In3Np2Te6Y (space group C2/m, monoclinic) by r²SCAN+rVV10 => volume 34 A^3/atom
In5PtY (space group P4/mmm, tetragonal) by r2SCAN (remark: metallic, and in good metals electrons carry most of the heat) => bulk-to-shear modulus ratio 2.61, longitudinal sound velocity vL 3.63 km/s, shear wave velocity 1.83 km/s, average sound velocity 2.05 km/s, Debye temperature 214 K, minimum lattice thermal conductivity κ_min 0.50 W m⁻¹ K⁻¹
Ag2AlLa4Zn (space group R-3m, rhombohedral) by r2SCAN => saturation magnetisation μ_0M_s 0.042 T, Fermi-level spin polarization 33 %
Mg3HgS4 (space group P-43m) by r2SCAN => zz component of the Mg electric-field-gradient tensor in its principal axis system -0.36 ×10²¹ V/m², asymmetry parameter of the electric field gradient at Mg 0.00, Mg NQCC (absolute value) 1.74 MHz, highest nuclear quadrupole resonance frequency of magnesium 0.521 MHz, zz component of the Hg electric-field-gradient tensor in its principal axis system 0.00 ×10²¹ V/m², zz component of the S electric-field-gradient tensor in its principal axis system 5.79 ×10²¹ V/m²
Ba3PtIn3 (space group C2/m) by r2SCAN => formation energy -0.6 eV per atom
AgPb2BrCl4 (space group C2/m) by r²SCAN shifted to the HSE06 gap+SOC => photon energy at which the direct absorption coefficient reaches 1 μm⁻¹ 3.48 eV, calculated blueshift of the absorption onset from the bandgap 0.33 eV, photon energy at which the direct absorption coefficient reaches 10 μm⁻¹ 3.79 eV, α_direct at λ = 589 nm 0.00 per μm, ideal solar cell efficiency for a 0.5 μm thick absorber with direct absorption only 1.3 %
ThSi2-type GdSi2, 155Gd Mössbauer spectrum by r2SCAN => Gd Mössbauer isomer shift with respect to a source in SmPd3 0.67 mm/s, eQV_zz(Gd) 0.84 mm/s, zz component of the Gd electric-field-gradient tensor in its principal axis system 1.91 ×10²¹ V/m², asymmetry parameter of the electric field gradient at Gd 0.07
Nb5OPt3 (space group P6_3/mcm, hexagonal) by r2SCAN => formation energy -1.0 eV per atom